First-principles data

When a bilayer of α-In2Se3 (fourfold side down) on α-In2Se3 (fourfold side up) in AcBbA AbBcA stacking (at -1% biaxial strain, sites lettered from the bottom, anions in capitals) is calculated with rev-vdW-DF2 (remark: not checked against measurements; a layer's own planes slip at some shifts, so it may keep its form only by symmetry; sensitive to the choice of valence shells), the E_rel w.r.t. AcBbA BcCaB stacking is 88.48 meV per unit cell and the interlayer separation measured between the facing planes of atoms is 3.818 Å.